Computed values

With r2SCAN meta-GGA, we obtain for Be₂Zn₂TeSe₃ (Pm) (-1% equibiaxial strain in (100)) a longest distance from Se to its first shell of neighbours of 2.477 Å and a strain normal to the (100) plane of 0.451 %.
With r²SCAN+D3(BJ), we obtain for TeSe₂ (C2/m) (ε_[001] = +1%, uniaxial) a longest distance from Se to its first shell of neighbours of 2.402 Å and a mean transverse strain of -0.653 %.
With r2SCAN meta-GGA, we obtain for Ca₄Si₂Se₇S (Pm) (+1.6% equibiaxial strain in (100)) a longest distance from Se to its first shell of neighbours of 2.293 Å and a strain normal to the (100) plane of -1.040 %.
Calculations on Sc3Se2S (Immm) (-1% uniaxial strain along [001]) with r2SCAN meta-GGA yield a longest distance from Se to its first shell of neighbours of 2.827 Å and a mean transverse strain of 0.307 %.
Calculations on Cs₂TiSe₃ (Cmcm) with HSE06 hybrid DFT yield a longest distance from Se to its first shell of neighbours of 2.526 Å.
With r2SCAN meta-GGA, we obtain for Al₂Sn₂Se₃S (Fmm2) (ε_[010] = -1.5%, uniaxial) a longest distance from Se to its first shell of neighbours of 2.426 Å and a mean transverse strain of 0.468 %.
Calculations on NaLiZrSe3 (C2/m) (-1.6% biaxial strain in the (001) plane) with HSE06 hybrid DFT yield a longest distance from Se to its first shell of neighbours of 2.930 Å and a strain normal to the (001) plane of 0.976 %.
Calculations on β-AuSe (C2/m) (+0.5% uniaxial strain along [001]) with r²SCAN+D3(BJ) yield a longest distance from Se to its first shell of neighbours of 2.498 Å.
With HSE06 hybrid DFT, we obtain for MgCdSeS (Pmm2) a longest distance from Se to its first shell of neighbours of 2.800 Å.
With HSE06+D3, we obtain for SiSe2 (Ibam) (at 8 GPa) a longest distance from Se to its first shell of neighbours of 2.246 Å and a change in volume of -28.31 %.
Calculations on MgZn₅S₂Se₄ (Cm) (ε_[001] = -1%, uniaxial) with r2SCAN meta-GGA yield a longest distance from Se to its first shell of neighbours of 2.557 Å and a mean transverse strain of 0.256 %.
With r²SCAN+rVV10, we obtain for nickel phosphorus triselenide (NiPSe₃) (C2/m) (+1.2% equibiaxial strain in (001)) (remark: not the ground state) a longest distance from Se to its first shell of neighbours of 2.218 Å and a strain normal to the (001) plane of -0.521 %.